Relaxed structures from a DFT study of interstitial Na at the threading mixed (a+c) dislocation in GaN (P63mc)

They can include metastable forms and reference structures, such as a clean host or a free molecule. Learned potentials proposed many of the starting structures, and made any amorphous part.

The defect in the dipole's cell (Ga336N336Na, charge +1), relaxed in r2SCAN:
673
Lattice="19.2073 -19.3712 2.4399 18.9034 19.3712 -3.2153 0 0 10.3674" pbc="T T T"
N 21.731 9.209 -1.76
N 17.018 11.982 -1.792
N 23.37 11.987 -1.769
N 20.219 11.974 -1.711
N 15.734 14.835 -1.611
N 18.863 14.759 -1.563
N 21.998 14.756 -1.589
Ga 28.044 7.444 -1.514
Ga 13.714 10.144 -1.538
Ga 15.309 7.283 -1.37
Ga 26.463 10.157 -1.367
N 20.694 17.541 -1.365
N 17.534 17.581 -1.325
Ga 24.918 7.421 -1.204
Ga 16.927 10.106 -1.23
Ga 23.32 10.152 -1.163
Ga 24.968 12.912 -1.165
Ga 15.437 12.955 -1.199
Ga 26.615 4.718 -1.142
Ga 18.558 7.344 -1.128
Ga 21.765 7.385 -1.081
Ga 20.143 10.124 -1.117
Ga 18.642 12.892 -1.055
Ga 23.498 4.654 -0.955
Ga 21.821 12.902 -1.048
Ga 20.326 4.614 -0.923
Ga 17.331 15.702 -0.859
Ga 20.464 15.676 -0.866
Ga 28.588 2.102 -0.814
Ga 22.266 1.876 -0.666
Ga 25.414 1.945 -0.734
Ga 32.234 1.228 -0.554
Ga 19.115 1.83 -0.647
Ga 19.158 18.464 -0.632
Ga 30.273 -0.463 -0.479
Ga 35.407 1.015 -0.544
Ga 27.216 -0.706 -0.428
N 32.571 4.767 -0.377
N 7.09 4.638 -0.278
Ga 12.849 0.543 -0.132
Ga 34.175 3.778 -0.091
N 10.365 4.577 -0.11
N 8.854 7.376 -0.078
Ga 28.7 -3.235 0.029
Ga 9.897 0.846 0.038
Ga 3.608 0.926 0.087
Ga 6.76 0.917 0.058
N 10.501 10.146 0.057
N 12.124 7.312 0.223
Ga 16.757 -3.8 0.293
Ga 5.459 3.697 0.276
Ga 8.667 3.667 0.336
N 29.55 4.797 0.253
N 13.734 4.402 0.411
Ga 7.205 6.46 0.446
N 27.982 7.467 0.425
N 13.775 10.092 0.434
Ga 11.936 3.574 0.56
Ga 10.429 6.409 0.638
N 15.349 7.257 0.603
N 26.415 10.18 0.576
N 12.198 -4.78 0.718
Ga 31.185 4.092 0.705
N 24.896 7.415 0.741
N 16.945 10.11 0.737
Ga 15.383 -6.594 0.816
N 26.591 4.688 0.799
N 18.576 7.326 0.835
N 20.138 10.13 0.839
N 23.295 10.163 0.786
N 24.918 12.946 0.783
N 15.436 12.959 0.769
N 10.647 -7.447 0.881
N 17.125 4.499 0.921
Ga 29.606 6.605 0.875
N 21.765 7.373 0.872
Ga 12.088 9.187 0.862
N 18.624 12.913 0.906
N 21.787 12.928 0.905
Ga 31.45 -6.286 0.952
N 20.353 4.581 1.036
N 23.51 4.627 0.995
Ga 13.682 6.281 1.025
N 28.651 2.007 1.136
Ga 28.025 9.27 1.058
Ga 13.809 11.919 1.122
N 17.268 15.731 1.1
N 20.409 15.713 1.087
N 7.568 -7.395 1.244
Ga 13.835 -4.064 1.175
N 33.586 -1.642 1.17
N 25.458 1.896 1.222
Ga 15.317 9.128 1.218
Ga 12.276 -6.59 1.328
N 9.243 -4.672 1.272
N 31.799 -4.433 1.326
N 15.994 1.646 1.335
N 19.144 1.784 1.311
N 22.301 1.84 1.29
Ga 26.505 6.532 1.306
Ga 24.893 9.245 1.347
N 19.106 18.503 1.321
N 30.307 -0.534 1.428
N 35.409 1.042 1.408
N 32.27 1.298 1.379
Ga 28.191 3.838 1.39
Ga 16.966 6.386 1.412
Ga 18.538 9.188 1.433
Ga 16.994 11.963 1.424
Ga 10.697 -9.247 1.496
N 6.201 -4.613 1.517
N 27.274 -0.782 1.511
Ga 23.374 6.481 1.515
Ga 21.738 9.219 1.472
Ga 20.206 11.965 1.517
Ga 23.373 11.985 1.466
Ga 33.448 -3.538 1.573
N 11.209 -1.987 1.56
N 21.026 -0.958 1.616
N 24.168 -0.91 1.559
Ga 15.582 3.518 1.569
Ga 20.197 6.447 1.551
Ga 21.974 14.743 1.644
Ga 15.624 14.796 1.607
N 8.085 -1.849 1.696
N 14.749 -1.361 1.688
N 17.867 -1.051 1.695
Ga 18.797 3.653 1.73
Ga 21.982 3.703 1.748
Ga 25.12 3.75 1.659
Ga 18.82 14.737 1.656
Ga 9.178 -6.508 1.784
Ga 10.841 -3.823 1.85
N 26.039 -3.664 1.849
N 29.044 -3.406 1.798
N 4.941 -1.83 1.793
N 12.828 0.574 1.796
N 34.145 3.852 1.841
N 22.922 -3.705 1.871
Ga 35.228 -0.829 1.877
Ga 27.116 1.085 1.943
Ga 17.508 17.545 1.894
Ga 20.668 17.519 1.861
N 19.81 -3.747 1.976
Ga 32.128 -0.617 1.961
N 3.628 0.948 2.041
N 6.782 0.944 2.011
N 9.911 0.888 1.988
Ga 20.773 0.916 2.043
Ga 23.931 0.965 1.996
Ga 30.394 1.516 2.043
N 23.084 -14.724 2.134
N 21.584 -6.494 2.142
N 24.766 -6.469 2.098
Ga 7.799 -3.707 2.15
Ga 17.645 0.836 2.081
N 19.919 -14.717 2.211
N 24.824 -11.975 2.239
N 23.248 -9.237 2.227
N 28.018 -6.423 2.225
N 16.736 -3.883 2.227
Ga 28.95 -1.582 2.245
Ga 14.647 0.581 2.237
Ga 33.879 1.999 2.176
N 5.481 3.721 2.233
N 21.628 -11.985 2.264
N 20.075 -9.257 2.337
N 26.466 -9.214 2.279
N 18.446 -6.546 2.343
Ga 4.691 -3.689 2.291
Ga 22.647 -1.834 2.321
Ga 25.798 -1.773 2.271
N 8.698 3.704 2.299
N 16.789 -14.668 2.407
N 18.47 -11.979 2.432
Ga 19.507 -1.882 2.401
Ga 12.877 -1.398 2.398
Ga 9.725 -0.998 2.391
N 7.222 6.477 2.406
Ga 16.365 -2.037 2.513
Ga 3.403 -0.916 2.535
Ga 6.558 -0.925 2.474
N 11.972 3.606 2.52
N 31.057 3.73 2.515
Ga 19.66 -18.438 2.585
N 16.924 -9.267 2.605
Ga 21.409 -4.631 2.637
Ga 24.527 -4.597 2.579
Ga 27.725 -4.514 2.59
N 10.463 6.432 2.605
Ga 21.496 -15.678 2.749
N 15.331 -11.949 2.75
Ga 11.572 1.707 2.716
Ga 8.404 1.823 2.736
Ga 5.241 1.855 2.735
Ga 23.193 -7.386 2.793
Ga 26.394 -7.342 2.823
N 15.325 -6.566 2.754
Ga 18.343 -4.692 2.826
Ga 2.085 1.855 2.774
N 29.545 6.527 2.812
N 12.112 9.197 2.843
Ga 18.361 -15.661 2.872
Ga 20.064 -12.917 2.948
Ga 23.222 -12.909 2.851
Ga 21.678 -10.161 2.919
Ga 24.853 -10.135 2.883
Ga 20.056 -7.421 2.919
N 31.387 -6.591 2.909
Ga 7.107 4.609 2.947
Ga 32.671 4.662 2.874
Ga 28.061 -10.143 3.003
N 13.782 -9.249 3.003
N 13.715 -3.774 2.991
N 13.738 6.3 3.004
N 27.975 9.234 2.998
Ga 18.538 -10.172 3.107
Ga 29.631 -7.367 3.099
Ga 10.368 4.534 3.104
Ga 8.833 7.355 3.144
N 13.784 12.014 3.084
Ga 16.937 -12.892 3.185
N 12.204 -11.905 3.194
Ga 16.948 -7.451 3.216
N 26.451 6.48 3.249
N 15.329 9.158 3.194
N 12.212 -6.53 3.267
Ga 15.297 -4.728 3.311
Ga 31.676 -4.629 3.273
N 28.096 3.729 3.331
N 24.865 9.225 3.292
Ga 10.432 10.115 3.302
Ga 15.405 -10.154 3.44
N 10.64 -9.213 3.436
N 16.987 6.377 3.377
Ga 12.081 7.293 3.431
N 18.545 9.192 3.394
N 21.729 9.209 3.424
N 16.995 11.994 3.394
N 23.368 11.987 3.415
N 33.342 -3.522 3.541
N 15.533 3.525 3.512
Ga 29.692 4.738 3.498
N 20.186 6.426 3.507
N 23.342 6.447 3.464
N 20.211 11.975 3.474
Ga 13.83 -12.81 3.593
N 25.063 3.687 3.604
Ga 13.757 4.418 3.643
N 15.648 14.842 3.585
N 18.847 14.755 3.614
N 21.993 14.755 3.595
Ga 13.832 -7.454 3.661
N 9.115 -6.465 3.727
N 18.76 3.623 3.688
N 21.938 3.659 3.701
Ga 28.044 7.442 3.669
Ga 13.698 10.126 3.671
N 10.741 -3.735 3.784
N 35.172 -0.809 3.824
Ga 15.306 7.279 3.818
Ga 26.462 10.157 3.816
N 20.692 17.54 3.817
Ga 12.266 -10.115 3.864
N 32.122 -0.625 3.899
N 27.071 0.996 3.902
N 17.53 17.582 3.857
Ga 12.35 -4.731 3.966
N 17.601 0.793 4.031
N 20.727 0.867 3.996
N 23.88 0.909 3.951
N 30.31 1.328 3.975
Ga 26.618 4.712 4.042
Ga 24.919 7.419 3.98
Ga 16.92 10.109 3.951
Ga 23.319 10.152 4.021
Ga 15.397 12.939 3.989
Ga 24.966 12.912 4.019
Ga 10.715 -7.423 4.127
N 7.727 -3.654 4.094
N 33.862 2.071 4.125
Ga 17.079 4.554 4.135
Ga 18.557 7.346 4.056
Ga 21.765 7.384 4.104
Ga 20.141 10.124 4.067
Ga 18.631 12.888 4.133
Ga 21.818 12.901 4.136
N 4.63 -3.646 4.239
N 25.768 -1.83 4.229
N 28.929 -1.714 4.195
N 14.61 0.553 4.169
Ga 23.501 4.65 4.229
N 22.607 -1.885 4.274
N 12.822 -1.32 4.333
N 9.663 -0.942 4.35
Ga 20.327 4.614 4.261
Ga 17.349 15.707 4.333
Ga 20.461 15.676 4.319
N 19.461 -1.938 4.355
Ga 33.536 -1.757 4.381
N 6.496 -0.875 4.428
Ga 25.431 1.926 4.449
Ga 28.601 2.076 4.373
N 19.674 -18.413 4.539
Ga 7.595 -7.392 4.486
Ga 9.273 -4.695 4.518
N 24.515 -4.634 4.533
N 16.365 -2.117 4.461
N 3.347 -0.873 4.487
Ga 19.118 1.829 4.537
Ga 22.273 1.873 4.517
N 21.366 -4.674 4.586
N 27.706 -4.576 4.559
Ga 35.385 0.984 4.619
Ga 32.237 1.218 4.621
Ga 15.973 1.723 4.558
Ga 19.164 18.467 4.553
N 21.508 -15.657 4.701
N 23.166 -7.403 4.746
Ga 27.283 -0.781 4.748
Ga 30.33 -0.541 4.684
N 11.508 1.799 4.673
N 2.033 1.894 4.726
N 5.197 1.898 4.688
N 8.364 1.877 4.691
N 18.357 -15.636 4.819
N 23.226 -12.895 4.804
N 24.852 -10.134 4.839
N 26.377 -7.366 4.787
N 18.266 -4.752 4.769
Ga 6.194 -4.625 4.755
Ga 11.156 -2.072 4.796
Ga 21.007 -0.918 4.844
Ga 24.154 -0.875 4.787
N 32.576 4.77 4.806
N 20.051 -12.904 4.895
N 21.66 -10.161 4.868
N 20.007 -7.444 4.865
Ga 8.054 -1.88 4.925
Ga 14.721 -1.281 4.927
Ga 17.849 -0.99 4.918
N 7.093 4.645 4.908
N 28.067 -10.153 4.972
Ga 29.208 -3.498 5.03
Ga 4.913 -1.85 5.022
N 16.903 -12.873 5.125
N 18.499 -10.175 5.051
N 29.574 -7.418 5.054
N 30.921 -4.581 5.126
Ga 22.913 -3.672 5.101
Ga 26.059 -3.623 5.065
Ga 12.849 0.544 5.051
Ga 34.177 3.774 5.091
N 10.368 4.587 5.075
N 8.862 7.4 5.113
N 16.876 -7.486 5.157
N 15.177 -4.823 5.247
Ga 19.802 -3.709 5.211
Ga 9.897 0.848 5.222
Ga 6.76 0.918 5.242
Ga 18.143 -17.492 5.301
Ga 24.738 -6.443 5.322
Ga 3.606 0.926 5.271
N 10.51 10.218 5.274
Ga 19.968 -14.752 5.448
Ga 23.118 -14.751 5.365
N 15.345 -10.178 5.38
Ga 21.578 -6.469 5.375
Ga 27.94 -6.406 5.429
N 29.549 4.8 5.437
N 12.126 7.341 5.406
N 13.756 -12.867 5.532
Ga 21.655 -11.995 5.498
Ga 24.829 -11.985 5.466
Ga 23.248 -9.225 5.458
Ga 26.441 -9.21 5.498
Ga 16.76 -3.8 5.476
Ga 5.461 3.7 5.46
Ga 8.669 3.672 5.521
Ga 16.863 -14.714 5.647
Ga 20.098 -9.247 5.575
N 13.755 -7.493 5.599
Ga 18.465 -6.518 5.584
N 13.733 4.416 5.595
Ga 7.211 6.472 5.633
N 27.981 7.467 5.609
N 13.725 10.219 5.639
Ga 18.52 -11.994 5.672
Ga 31.216 -6.584 5.657
Ga 11.937 3.582 5.746
N 12.201 -10.151 5.802
Ga 16.97 -9.278 5.848
Ga 10.433 6.423 5.823
N 15.333 7.295 5.789
N 26.415 10.18 5.76
N 12.197 -4.781 5.902
Ga 31.187 4.099 5.882
N 24.895 7.415 5.925
N 16.937 10.128 5.915
Ga 15.394 -11.987 5.992
Ga 15.383 -6.594 6
N 26.591 4.688 5.983
N 18.572 7.333 6.017
N 20.134 10.132 6.023
N 23.293 10.163 5.97
N 24.916 12.946 5.966
N 15.418 12.994 5.95
N 10.646 -7.448 6.065
N 17.12 4.512 6.104
Ga 29.605 6.607 6.058
N 21.764 7.374 6.056
Ga 12.084 9.221 6.057
N 18.614 12.919 6.09
N 21.783 12.928 6.089
Ga 13.838 -9.279 6.247
N 20.352 4.584 6.219
N 23.511 4.626 6.179
Ga 13.679 6.298 6.211
Ga 28.025 9.27 6.242
N 33.577 -1.597 6.343
N 28.654 2.006 6.325
Ga 13.725 12.104 6.309
N 17.278 15.744 6.277
N 20.411 15.714 6.269
Ga 12.272 -11.943 6.438
N 7.567 -7.395 6.427
Ga 13.835 -4.065 6.358
N 25.464 1.888 6.405
Ga 15.295 9.183 6.401
Ga 12.275 -6.59 6.512
N 9.242 -4.672 6.456
N 15.994 1.651 6.518
N 19.144 1.787 6.494
N 22.303 1.841 6.473
Ga 26.504 6.532 6.489
Ga 24.892 9.245 6.53
N 19.119 18.508 6.504
N 30.32 -0.548 6.608
N 35.411 1.065 6.576
N 32.272 1.301 6.565
Ga 28.191 3.839 6.57
Ga 16.958 6.403 6.594
Ga 18.531 9.195 6.617
Ga 16.979 11.973 6.612
Ga 23.371 11.985 6.65
Ga 10.696 -9.248 6.679
N 6.199 -4.613 6.701
N 11.209 -1.986 6.744
N 24.174 -0.909 6.741
N 27.291 -0.813 6.695
Ga 20.193 6.45 6.734
Ga 23.373 6.481 6.698
Ga 21.735 9.22 6.656
Ga 20.2 11.967 6.701
N 21.029 -0.956 6.799
Ga 15.583 3.523 6.753
Ga 25.122 3.746 6.839
Ga 21.975 14.743 6.828
Ga 15.631 14.801 6.82
Ga 33.661 -3.37 6.933
N 8.085 -1.849 6.88
N 14.75 -1.358 6.872
N 17.869 -1.049 6.878
Ga 18.795 3.658 6.913
Ga 21.982 3.704 6.931
Ga 18.823 14.741 6.85
Ga 9.177 -6.509 6.968
Ga 10.841 -3.823 7.034
N 26.084 -3.649 7.024
N 29.189 -3.478 7.047
N 4.94 -1.83 6.976
Ga 35.255 -0.785 7.045
N 12.828 0.576 6.98
N 34.146 3.856 7.025
Ga 20.674 17.52 7.047
Ga 30.795 -4.484 7.068
N 22.938 -3.701 7.052
Ga 27.121 1.074 7.111
Ga 17.529 17.552 7.086
N 19.817 -3.746 7.159
Ga 32.124 -0.588 7.164
N 3.629 0.949 7.225
N 6.783 0.945 7.195
N 9.911 0.889 7.172
Ga 20.773 0.918 7.226
Ga 23.931 0.965 7.177
Ga 30.395 1.536 7.216
N 18.087 -17.451 7.251
N 23.084 -14.723 7.319
N 21.587 -6.492 7.326
N 24.77 -6.464 7.282
Ga 7.798 -3.707 7.333
Ga 17.645 0.838 7.265
N 19.916 -14.721 7.396
N 21.628 -11.985 7.448
N 24.827 -11.972 7.423
N 23.25 -9.234 7.411
N 28 -6.392 7.396
N 16.739 -3.881 7.41
Ga 28.946 -1.575 7.384
Ga 14.647 0.584 7.42
Ga 33.881 2.007 7.36
N 5.486 3.726 7.417
N 20.077 -9.256 7.521
N 26.469 -9.203 7.461
N 18.448 -6.545 7.526
Ga 4.688 -3.689 7.474
Ga 22.649 -1.831 7.502
Ga 25.792 -1.768 7.454
N 8.7 3.708 7.483
N 16.79 -14.668 7.59
N 18.471 -11.978 7.615
Ga 19.508 -1.881 7.584
Ga 12.878 -1.397 7.581
Ga 9.725 -0.997 7.575
N 7.236 6.495 7.592
N 31.254 -6.255 7.68
Ga 24.541 -4.592 7.745
Ga 16.366 -2.036 7.696
Ga 3.404 -0.915 7.718
Ga 6.558 -0.924 7.657
N 11.973 3.608 7.704
N 31.056 3.73 7.692
Ga 19.653 -18.442 7.767
N 16.925 -9.267 7.789
Ga 21.418 -4.629 7.818
Ga 27.685 -4.513 7.773
N 10.471 6.442 7.788
Ga 21.495 -15.679 7.932
N 15.333 -11.948 7.933
N 15.326 -6.565 7.938
Ga 11.572 1.709 7.899
Ga 8.404 1.826 7.919
Ga 5.243 1.858 7.918
Ga 23.223 -12.908 8.035
Ga 23.196 -7.381 7.978
Ga 26.397 -7.335 8.014
Ga 18.347 -4.691 8.009
Ga 2.087 1.856 7.957
N 29.547 6.53 7.995
N 12.132 9.211 8.025
Ga 18.356 -15.669 8.053
Ga 20.064 -12.919 8.131
Ga 21.68 -10.16 8.102
Ga 24.857 -10.13 8.067
Ga 20.058 -7.42 8.103
Ga 7.112 4.62 8.13
Ga 32.669 4.663 8.057
Ga 28.068 -10.11 8.203
N 13.782 -9.249 8.186
N 13.716 -3.774 8.174
N 13.74 6.305 8.188
N 27.976 9.235 8.182
Ga 18.539 -10.171 8.291
Ga 29.657 -7.245 8.277
Ga 10.369 4.54 8.287
Ga 8.853 7.386 8.326
N 13.796 12.055 8.281
Ga 16.938 -12.893 8.368
N 12.205 -11.905 8.378
Ga 16.949 -7.45 8.399
N 26.451 6.484 8.432
N 15.342 9.163 8.366
N 12.213 -6.53 8.45
Ga 15.299 -4.727 8.494
N 28.095 3.742 8.511
N 24.865 9.226 8.476
Ga 10.499 10.219 8.461
Ga 15.406 -10.153 8.624
N 10.639 -9.213 8.62
N 16.989 6.379 8.558
N 23.342 6.449 8.647
Ga 12.084 7.305 8.616
N 18.551 9.189 8.577
N 15.533 3.527 8.695
Ga 29.695 4.743 8.681
N 20.187 6.426 8.69
Ga 13.832 -12.808 8.777
Ga 13.833 -7.453 8.844
N 33.395 -3.424 8.757
N 25.059 3.696 8.785
Ga 13.756 4.42 8.825
N 9.115 -6.465 8.911
N 18.759 3.624 8.871
N 21.936 3.661 8.884
Ga 12.266 -10.115 9.047
N 10.742 -3.736 8.967
N 35.226 -0.753 8.992
Ga 12.351 -4.731 9.149
N 32.098 -0.644 9.107
N 23.873 0.913 9.133
N 27.052 1.028 9.069
N 17.599 0.794 9.214
N 20.722 0.867 9.179
N 30.305 1.357 9.151
Ga 10.715 -7.423 9.31
N 7.727 -3.655 9.277
N 28.876 -1.639 9.338
N 33.864 2.069 9.31
Ga 17.078 4.555 9.318
N 4.63 -3.646 9.422
N 25.745 -1.822 9.414
N 14.609 0.553 9.352
N 19.455 -1.939 9.538
N 22.595 -1.886 9.455
N 12.822 -1.32 9.516
N 9.664 -0.943 9.533
N 16.363 -2.118 9.644
Ga 33.63 -1.64 9.593
N 6.497 -0.876 9.611
N 19.674 -18.411 9.722
Ga 7.594 -7.392 9.67
Ga 9.273 -4.695 9.702
N 24.471 -4.647 9.698
N 27.623 -4.581 9.71
N 3.35 -0.873 9.67
Ga 15.971 1.723 9.742
N 21.35 -4.679 9.766
Na 31.38 -3.28 9.815
N 21.51 -15.655 9.885
N 23.175 -7.404 9.931
Ga 6.194 -4.626 9.939
N 11.508 1.796 9.856
N 2.038 1.896 9.909
N 5.198 1.896 9.87
N 8.364 1.874 9.874
N 18.359 -15.631 10
N 23.232 -12.891 9.988
N 24.866 -10.125 10.023
N 20.009 -7.445 10.049
N 26.418 -7.348 9.979
N 18.261 -4.754 9.951
Ga 11.157 -2.073 9.979
Ga 20.998 -0.917 10.028
Ga 24.13 -0.866 9.976
N 20.054 -12.903 10.079
N 21.664 -10.16 10.052
Ga 8.055 -1.881 10.108
Ga 14.72 -1.281 10.111
Ga 17.845 -0.989 10.102
N 18.501 -10.174 10.234
N 28.109 -10.097 10.164
Ga 4.916 -1.851 10.206
N 16.904 -12.872 10.309
N 16.877 -7.486 10.341
N 29.771 -7.211 10.266
Ga 22.885 -3.673 10.288
Ga 25.953 -3.624 10.271
N 15.175 -4.823 10.43
Ga 19.793 -3.71 10.396
Ga 18.148 -17.483 10.483
Ga 23.121 -14.748 10.549
Ga 24.751 -6.448 10.51
Ga 19.97 -14.749 10.631
N 15.346 -10.178 10.564
Ga 23.254 -9.226 10.641
Ga 21.581 -6.471 10.558
Ga 28.008 -6.391 10.633
N 13.755 -12.867 10.716
Ga 21.658 -11.994 10.682
Ga 24.836 -11.979 10.65
Ga 26.457 -9.197 10.686
Ga 16.864 -14.711 10.831
Ga 20.101 -9.248 10.758
N 13.756 -7.492 10.783
Ga 18.466 -6.518 10.767
Ga 18.521 -11.994 10.855
N 12.201 -10.15 10.986
Ga 16.97 -9.278 11.031
Ga 15.394 -11.987 11.176
Ga 13.839 -9.279 11.431
Ga 12.273 -11.941 11.622
N 18.1 -17.437 12.434
